DFT results

Task: estimate the DFT-HSE06 result for Na2TlInI4 in #10.
Answer: theoretical bandgap energy 3.0 eV

Task: estimate the DFT-HSE06 result for Sc2Sn in #194 (remark: without LO-TO splitting).
Answer: highest Γ-point phonon frequency 246 1/cm